Simulation summary

Compound & Symmetry & Case & Theory & Remark & Result \\
\hline
fluorinated alpha-Al2O3(0001), 15.3 F/nm² & - & ligand transfer F* + AlCl(CH3)2 → CH3* + AlFCl(CH3), which hands CH3 to a top Al atom (originally bonded to 3 O and 3 F; already with 2 CH3 in place of as many F), A = 1.37 nm² per surface cell & HSE06-D3(BJ)//r2SCAN+rVV10 & not checked against measurements; a surface atom is also pulled from its site; other bonds change too & reaction energy from the separated reactants to the separated products 1.69 eV; reaction energy with products still adsorbed, relative to the separated reactants 0.44 eV; desorption energy (E_des) of the gas-phase product 1.25 eV \\
wurtzite GaN & P6_3mc & defect pair of a N-site vacancy and substitutional Mn on the Ga site (VN–MnGa), charge +1, spin 2, about Cs symmetry, nucleus: Ga with 3 N at 1.93 to 1.95 Å, 3.26 Å from the atom with the most spin, mean of 2 alike & r2SCAN on HSE06 geometries & - & e²qQ/h for ⁶⁹Ga 40.0 MHz; net spin within the atom's Voronoi cell 0.029 electrons \\
reaction Ru(CH2CHCHCH2)(PhEt)* → Ru(PhEt)* + CH2CHCHCH2* on Ru(0001) precovered with 7.5 NH per nm² & - & 1.59 nm² cell, PhEt: ethylbenzene & optB88-vdW//rev-vdW-DF2 & the same calculation in rev-vdW-DF2 missed its lab check on clean surfaces' barriers; an adsorbate's ring lies on the surface, and has nearly left its metal; the layer has a lower arrangement that the search missed; the barrier may be far too high, as the path may not begin at the reactant's lowest pose; a lower path may have been missed; only an estimate, as no saddle converged & activation energy from the adsorbed reactant 1.69 eV \\
indium gallium oxide (amorphous, 3 In per 1 Ga) & - & O atom (of those within 4 Å) whose 1s level changes most at an O vacancy (charge 0) & LAK on r2SCAN geometries & such values missed their lab check; a learned potential made the glass; some sites may ionize in a larger cell; some sites aren't minima in HSE06; some sites include a lasting rearrangement of the glass & mean absolute nuclear quadrupole coupling constant C_Q of oxygen-17 across the 3 sites bonded to 3 indium and 1 gallium neighbours 2.08 MHz; average of abs(C_Q) for oxygen-17 over the 5 sites where it is bound to 4 In 2.02 MHz; mean absolute nuclear quadrupole coupling constant C_Q of oxygen-17 across the 3 sites bonded to 1 indium and 2 gallium neighbours 4.52 MHz \\
NiHCl adsorbed on Al-terminated Ni2Al3(10-11) & - & - & rev-vdW-DF2 & this method missed its lab check & formation energy relative to Ni(s) and HCl(g) -2.65 eV \\
Ni substituting for Cu at the Σ5 (310)[001] symmetric tilt grain boundary in θ-CuAl2 & - & 1.1 solute atoms per nm² & r2SCAN meta-GGA & not checked against measurements; may include another fault beside the boundary & segregation energy at the most favorable site relative to the corresponding bulk CuAl2 site, negative if segregating -0.05 eV \\
the reaction Ti(N(CH3)2)3(Cp)* → Ti(CH3NCH2)(N(CH3)2)2(Cp)* + H* on N/Ti-terminated TiN(100) & - & - & r2SCAN+rVV10//rev-vdW-DF2 & the same calculation in rev-vdW-DF2 missed its lab check; the barrier may be too low, as DFT didn't follow the whole path & activation energy from the adsorbed reactant 0.89 eV; TS energy vs. gas-phase reactant -0.87 eV \\
vapor-phase SiCl2 insertion into a bond of CoCl2 producing Co(SiCl3)Cl & - & - & PW6B95-D3(BJ)//ωB97X-D3(BJ) & the same calculation in ωB97M-V missed its lab check on transition metals' reaction enthalpies; a ground state's spin is unsure & enthalpy change of the reaction at 298 K -95.7 kJ mol⁻¹ \\